{"compound": "scheelite-type CaZnF₄(112)/orthorhombic K₂Se₃(110) interface", "method": "r²SCAN+rVV10", "ideal work of separation [J/m^2]": 0.582, "shortest interatomic distance across the interface [Å]": 2.40, "interface dipole barrier [eV]": 0.945}
{"compound": "Pm-3m VTc(110) on Immm Ti3B4(001)", "method": "r²SCAN+rVV10", "ideal work of separation [J/m^2]": 3.98, "shortest interatomic distance across the interface [Å]": 2.45, "Φ(film) − Φ(substrate) [eV]": 0.876}
{"compound": "orthorhombic FeP₂(101)/tetragonal HfO₂(001) interface", "method": "r²SCAN+rVV10", "ideal work of separation [J/m^2]": 1.19, "shortest interatomic distance across the interface [Å]": 1.72, "interface dipole barrier [eV]": 0.252}
{"compound": "C2/m NbSb2(20-1) on Fd-3m ZrMo2(110)", "method": "r²SCAN+rVV10", "ideal work of separation [J/m^2]": 3.11, "shortest interatomic distance across the interface [Å]": 2.72, "Φ(film) − Φ(substrate) [eV]": 0.852}
{"compound": "bilayer VAgP2S6", "method": "r²SCAN+rVV10", "remark": "this method failed a lab check: work of separation", "W_sep [J/m^2]": 0.253}
{"compound": "interface between Pd(001) and TiO₂(110) (brookite structure)", "method": "r²SCAN+rVV10", "remark": "this method failed a lab check: a work of adhesion's change between two substrates", "ideal work of separation [J/m^2]": 1.18, "work of adhesion (lesser of the work of separation and twice the metal surface energy) [J/m^2]": 1.18, "θc [°]": 116}
{"compound": "Fm-3m PbS(100) on Pm-3m SrZrO3(100), fit 3", "method": "r²SCAN+rVV10", "ideal work of separation [J/m^2]": 0.744, "shortest interatomic distance across the interface [Å]": 2.51, "interface dipole barrier [eV]": 0.491}
{"compound": "orthorhombic GeF₂(101)/hexagonal GaN(10-10) interface", "method": "r²SCAN+rVV10", "ideal work of separation [J/m^2]": 1.12, "shortest interatomic distance across the interface [Å]": 1.89, "interface dipole barrier [eV]": 0.0989}